According to r2SCAN on r2SCAN+rVV10 geometries, an unsupported 6-cation-layer ZrO<sub>2</sub> (001) slab cleaved from the monoclinic P21/c phase (2×1 cell, bare, 1 Ti_Zr per 54 Å² cell, dopants in the outermost cation layer) (remark: the same calculation in r2SCAN+rVV10 missed its lab check) has an E<sub>seg</sub> (vs. middle of the film, negative = favorable) of -0.844 eV per Ti.

At the one-shot HSE06 on r2SCAN+rVV10 orbitals and geometries level, an unsupported 6-cation-layer Hf<sub>0.5</sub>Zr<sub>0.5</sub>O<sub>2</sub> (001) slab cleaved from the monoclinic P21/c phase (Hf and Zr in alternate planes, 2×1 cell, bare, doped with 1 Ti for Hf per 53 Å² cell, dopants in the second cation layer at the face with the lower vacuum level before doping) (remark: the same calculation in r2SCAN+rVV10 missed its lab check) shows an E<sub>seg</sub> (vs. middle of the film, negative = favorable) of -0.111 eV per Ti.